First-principles data

RPBE run on Ag_1 on Co(0001), unreacted with the surface (remark: the same calculation in r2SCAN+rVV10 missed its lab check) finished: energy required to remove the adatom from the surface to vacuum as a free atom = 1.95 eV
r2SCAN-D4//ωB97X-D3(BJ) run on gas-phase dissociative ionization e⁻ + SiMe(NCO) → Si(NCO)⁺ + CH3 + 2 e⁻ (remark: not checked against measurements) finished: thermodynamic energy threshold E_thr at 0 K = 9.97 eV
RPBE//r2SCAN+rVV10 run on Ru(0001) with 1 ML of H in fcc hollow sites, reaction BuSH → SBu* + H* (by S-H scission; BuSH = butanethiol), 1.01 nm² cell (remark: r2SCAN+rVV10 missed its lab check on barriers) finished: activation barrier relative to the adsorbed state = 1.15 eV, energy of the transition state with respect to the separated reactants = 1.56 eV
GGA-PBEsol run on Si(100)-(2×1) with coadsorbed NH2 and H (one pair per dimer, all NH2 along one edge of the dimer row), band of the bend of SiH bonded to three Si (4 modes per cell) at the reacting site after the step N-H* + MoO2Cl2 → N-MoO2Cl* + HCl, 1.2 nm² cell (remark: the product may have lower forms) finished: intensity-weighted band centre (harmonic) = 579 cm^-1
GGA-PBEsol run on substitutional S on Si sites at the (103)[010] symmetric tilt grain boundary of C11b-MoSi2, one solute atom per 0.99 nm² (remark: not checked against measurements) finished: change in Griffith work of interfacial separation per solute atom (Rice-Wang, negative if embrittling), solute at the energetically preferred site on either fracture surface = -2.02 eV
HSE06+D3(BJ)//r2SCAN+rVV10 run on Pt adatom on bare GaN(10-10) (remark: the same calculation in r2SCAN+rVV10 missed its lab check on metal adatoms) finished: adsorption energy relative to the free atom (negative = bound) = -3.810 eV
ωB97M-V//ωB97X-D3(BJ) run on gaseous TiH2F⁻, triplet, anion of: fluorodihydridotitanium (remark: the singlet is spin-contaminated, so the true gap is probably about twice this) finished: electronic energy of the singlet state with respect to the triplet state = 0.27 eV
GGA-PBEsol run on Pt2Si (I4/mmm), randomly placed Pt atoms on Si sites, 6.1 per 100 lattice sites, or 18% of the Si sites (remark: even the perfect host changes shape in PBEsol, so it may not keep this structure; a cell changed shape, which a film might not allow) finished: typical Si–Si nearest-neighbor distance = 3.93 Å, typical interatomic distance from silicon to the closest platinum atom = 2.39 Å, typical Pt–Pt nearest-neighbor distance = 2.67 Å
DFT-LDA run on wurtzite-structure Al0.67Sc0.33N with 16.7% of its cation sites occupied by La, (0001) film at +2% biaxial strain, one quasi-random Al24Sc16La8N48 cell, single domain (remark: not checked against measurements) finished: elastic stiffness coefficient c11 (Voigt notation) = 202 GPa, elastic stiffness coefficient c12 (Voigt notation) = 124 GPa, elastic stiffness coefficient c13 (Voigt notation) = 115 GPa, elastic stiffness coefficient c33 (Voigt notation) = 165 GPa, elastic stiffness coefficient c44 (Voigt notation) = 81 GPa
transition-state theory on ωB97M-V//r2SCAN+rVV10 run on amorphous HfO2 with 6.7 OH per nm², reaction O-H* + HfCp(NMe2)3 → O-Hf(NMe2)3* + CpH (HfCp(NMe2)3 = (cyclopentadienyl)tris(dimethylamido)hafnium), 1.19 nm² cell, gas at 10 Pa (remark: r2SCAN+rVV10 missed its lab check on sticking probabilities; a higher saddle may lie on the way; crowded by its periodic images; includes a rearrangement of the surface; one patch of a glass that a learned potential made; other bonds change too; with estimated vibrations) finished: log k (base 10, k in s⁻¹) for the surface reaction from the adsorbed state at 250 °C = -1.7
r2SCAN+rVV10 run on initially unpassivated TiN(100) with bromine adsorbed to an areal density of 8.4 atoms/nm², 0.71 nm² cell (remark: from a provisional projection) finished: pre-modification mean ICOHP of the back bonds to N that survive, at surface Ti that becomes bonded to 1 added Br = -3.52 eV, ICOHP_avg,after of retained Ti–N back bonds for surface Ti coordinated by 1 added Br = -3.06 eV
RPBE at r2SCAN's lattice run on zinc-blende indium monophosphide, Be-on-In substitution complexed with a H interstitial, charge 0, C3v symmetry, local vibrational mode: the highest of 7 found about its light atoms, mainly a stretch of P-H (remark: further local modes may be missing) finished: harmonic mode frequency ω (64-site supercell, Brillouin zone sampled at one point) = 2254 cm^-1
HSE06 ΔSCF run on SiO2-covered Si(110) (model #2), Si atom (bonded to 3 Si at 2.30 to 2.36 Å; 0.0 Å from the defect's centre; 1.8 Å into the Si from the interface) at a Si dangling bond (backed by three Si, a centre of the Pb family) (charge -1; 1.8 Å into the Si from the interface) in a stack (remark: atoms' shifts narrowly missed their lab check; one small model of the interface; the frozen core made Si's shifts 12% too large in test molecules) finished: Si 2p CLS vs. the same atom with the defect absent = -1.47 eV
r²SCAN run on amorphous InGaZnO4 (a-InGaZnO4), O atom (bonded to 2 Ga and 2 Zn at 1.83 to 2.38 Å), defect-free, quenched sample 6 (remark: such values missed their lab check; a learned potential made the glass) finished: ¹⁷O NMR quadrupolar coupling parameter C_Q = -4.25 MHz, EFG tensor asymmetry = 0.56
HSE run on Si on C's site near the interface of SiO2 on 4H-SiC(11-20), 0.3 Å into the 4H-SiC from interface 2, at a site bonded to 1 O + 3 Si (remark: one site in one model; a metastable level; includes a wider rearrangement of the stack; its depth differs with its charge; this method missed its lab check; includes rebonding) finished: E_vert(-1 → -2) − EV in 4H-SiC = 3.54 eV, E_relax after vertical transition (-1 → -2) = 0.72 eV, E_vert(-2 → -1) − EV in 4H-SiC = 1.75 eV, E_relax after vertical transition (-2 → -1) = 1.07 eV, mass-weighted distortion ΔQ (-1/-2) = 16.4 amu^½ Å
r²SCAN run on amorphous InGaZnO_x (In/Ga/Zn molar ratio 1/1/4), O atom (neighbours Ga at 1.82 Å (which has 4 O), Zn at 1.98 Å (4 O), Zn at 1.99 Å (4 O); 2.93 Å from the defect) at an O vacancy holding one H (charge -1; as H on metal; the missing O was bonded to 1 In, 1 Ga and 2 Zn; nearest metals Zn at 1.6 Å, In at 1.6 Å, Zn at 2.1 Å, Zn at 2.4 Å and Ga at 2.9 Å) (remark: such values missed their lab check; a learned potential made the glass; it may ionize in a larger cell; metals trap two of the electrons, and in HSE06 such forms are almost never as stable as charge +1; the sign means little, as η is near 1) finished: ¹⁷O NMR quadrupolar coupling parameter C_Q = -3.50 MHz, EFG tensor asymmetry = 0.96
r²SCAN run on Al2O3 (R-3c), corundum-type structure, in shear on (11-20) along [1-100], other stresses relaxed (remark: not checked against measurements; approximate; only a few wavevectors were tested) finished: Cauchy stress at the first lattice instability (elastic type) = 20.4 GPa, shear strain (engineering) at the first loss of stability = 17.1 %
harmonic transition-state theory on RPBE//rev-vdW-DF2 run on the reaction Ti(CH3CH(CH3)O)* → Ti* + CH3CH(CH3)O* on Al-terminated Al3Ti(110) (remark: the program warned about an electronic state) finished: log10(kf/s⁻¹) at 200 °C = -1.4, log10(kf/s⁻¹) at 300 °C = 1.0, log10(kf/s⁻¹) at 400 °C = 2.7, log10 of the site-normalized backward rate constant in s⁻¹ at unit coverages, 300 °C = 9.9
transition-state theory on r2SCAN+rVV10 run on bare Cu(111), reaction HfCp(NMe2)3 → Hf(C5H5)(NMe2)2* + NMe2* (HfCp(NMe2)3 = (cyclopentadienyl)tris(dimethylamido)hafnium) at a full inhibitor layer of benzenethiol (bound by PhSH → C6H5S* + ½ H2; 5.4 per nm²), less one molecule per cell,, 1.48 nm² cell, gas at 10 Pa (remark: not checked against measurements; a surface atom is drawn up, over an unknown barrier; from a constrained structure, not a true saddle; the inhibitors move aside, over an unknown barrier; with estimated vibrations) finished: log10(ν / s⁻¹) of the reaction out of the adsorbed state at 250 °C = 9.8, log k (base 10, k in s⁻¹) for the surface reaction from the adsorbed state at 250 °C = -27.8
DFT-LDA run on perovskite SrTiO3 with 3 Ti replaced by Hf in a supercell of 8 formula units, one quasi-random cell, stress-free, space group P1, pseudocubic axes a ≤ b ≤ c (remark: not checked against measurements; the cell is polar, so this may be a frozen ferroelectric's response; omits the quantum motion that keeps real SrTiO3 non-polar; includes local shifts around the defects) finished: point-charge polarization with formal ionic charges = 9.9 μC/cm²
r²SCAN run on a-InGaO (In:Ga = 1:5), Ga atom (bonded to 4 O; 2.33 Å from the defect) at interstitial H (charge +1; as a hydroxyl; nearest metals Ga at 2.3 Å, Ga at 2.6 Å, Ga at 2.6 Å, Ga at 2.7 Å and Ga at 2.9 Å) (remark: not checked against measurements; a learned potential made the glass; without the cell's charged background, about 0.2 eV higher per unit of positive charge; with the core hole its sign may differ) finished: ΔEB(Ga 1s, initial state) with respect to the pristine-film Ga average = 0.41 eV, initial-state Ga 1s core-level binding energy shift relative to the same atom in the defect-free structure = 0.29 eV
DD-r2SCAN run on beta-trisilicon tetranitride, O-on-N substitution, in its lowest form at each charge (remark: a doubtful state; not checked against measurements) finished: P_min (q = -1, EF at VBM), lowest principal value of the elastic dipole tensor Pij (P > 0 for expansion) = -3.2 eV, median eigenvalue of Pij for q = -1 and EF = Ev (positive = lattice expansion) = 0.9 eV, maximum principal elastic dipole, charge -1, EF − E_VBM = 0 (positive for expansion) = 10.3 eV
ωB97M-V//ωB97X-D3(BJ) run on ionizing collision of an electron with a free CH2NH2 molecule producing NH2CH + H⁺ + 2e, parent molecule: aminomethyl radical (remark: not checked against measurements) finished: thermodynamic energy threshold E_thr at 0 K = 16.52 eV
r2SCAN-D4//ωB97X-D3(BJ) run on gas-phase dissociative ionization e⁻ + BMe3(PH3) → BMe2(PH3) + CH3⁺ + 2 e⁻ (remark: not checked against measurements) finished: thermodynamic energy threshold E_thr at 0 K = 13.30 eV
GGA-PBEsol run on monoclinic (P21/c) HfO2 with Al on 6.25% of the cation sites and compensating vacancies on 1.56% of the O sites, clamped to the polar phase's (111) plane at -2% biaxial strain, in its own lowest orientation, one quasi-random Hf30Al2O63 cell (remark: not checked against measurements; the monoclinic phase is strongly distorted) finished: shortest pseudocubic lattice parameter = 5.003 Å, intermediate pseudocubic lattice parameter = 5.135 Å, longest pseudocubic lattice constant = 5.310 Å
rev-vdW-DF2//r2SCAN+rVV10 run on Hf(MeCp)2Me(OMe) adsorbed on amorphous SiO2 with 4.1 Si-CH3 per nm², coverage 0.69 per nm², intact (remark: not checked against measurements; one small patch, and a learned potential made the glass) finished: E_slab+ads − E_slab − E_ads,free = -0.67 eV
ωB97M-V/SMD//B3LYP-D4 run on aqueous cleavage of the Si-O bond of SiH-O at a corner of the cage Si4O6, whose other corners bear H (a cluster model of hydrogen silsesquioxane) by H3PO4, 3 further explicit waters, etchant at 1 mol/L, associative path (remark: this method missed its lab check) finished: electronic energy change on forming the reactant complex from the isolated reactants = -34.3 kJ mol⁻¹, electronic energy of the Si–O bond-forming first transition state with respect to the separated reactants = -30.9 kJ mol⁻¹, electronic energy of the adduct intermediate relative to the separated reactants = -28.2 kJ mol⁻¹, ΔEel(TS2, Si–O cleavage + 2 H transfers) vs. separated reactants = -14.5 kJ mol⁻¹, electronic energy ΔE of the product complex referenced to the free reactants = -110.3 kJ mol⁻¹
GGA-PBEsol run on wurtzite-structure GaN with 33.3% of its cation sites occupied by Y, (0001) film at +3% biaxial strain, one quasi-random Ga32Y16N48 cell, lowest unconstrained path found for polarization reversal in 48 formula units (remark: not checked against measurements) finished: ferroelectric switching energy barrier = 46.1 meV per formula unit
HSE run on cubic Mg3Pt2Al intermetallic (No. 227), r2SCAN structure finished: ballistic conductance per unit area across the (001) plane = 0.394 ×10¹⁵ S/m², ballistic conductance per unit area across the (110) plane = 0.413 ×10¹⁵ S/m², ballistic conductance per unit area across the (111) plane = 0.399 ×10¹⁵ S/m²
r2SCAN-D4/SMD//B3LYP-D4 run on wet-etch step in which aqueous HCl cleaves the Si-H bond on silicon (modeled as the cluster Si(SiH3)3-H), 3 further explicit waters, etchant at 1 mol/L, its parts already together, direct path with no adduct (remark: this method missed its lab check) finished: Δ‡G at 25 °C (greatest increase from the reactants or any preceding local minimum) = 96.0 kJ mol⁻¹, per-bond log10 TST rate (rate in s⁻¹) for 1 M preassociated etchant at T = 25 °C = -4.0
DFT-LDA run on polar orthorhombic (Pca21) HfO2 with Gd on 3.12% of the cation sites and Ta on 3.12% of the cation sites, stress-free, one quasi-random Hf30GdTaO64 cell, uniform polarization reversal with the polar and spacer layers swapping roles (remark: the same calculation in r2SCAN+rVV10 missed its lab check; another path to the same state is lower; real films switch at far lower fields) finished: Ec (intrinsic, max. path slope, forward) = 20.1 MV/cm, theoretical intrinsic coercivity from the steepest slope of the polarization-reversal path, backward = 20.7 MV/cm
r2SCAN on HSE06 geometries run on β-Ga2O3 (C2/m), N on O's site next to a vacancy of O, charge 0, spin 1/2, on the O site with 3 Ga at a mean 1.91 Å and the O site with 4 Ga at a mean 2.01 Å, about Cs symmetry, nucleus: N with 4 Ga at 1.91 to 1.98 Å, part of the defect, 4.16 Å from the atom with the most spin (remark: this charge is never the stable one; in a test radical the isotropic part was over 25% off the all-electron value) finished: isotropic part of the nitrogen-14 hyperfine tensor = 13.3 MHz, ¹⁴N dipolar HFCC A_dip (A∥ = A_iso + 2A_dip) = 1.51 MHz